Calculated properties

Ba-Sr-Zn compound BaSrZn2 (R3m, rhombohedral), point defect Eu_Ba, on 1 of 7 sublattice sites by GGA-PBEsol -> density of states within about 0.4 eV of the Fermi level 1.068 states/eV per atom, spin polarisation near the Fermi level 13.11 %, net spin moment of the cell 7.454 μB, largest spin moment on one atom 6.897 μB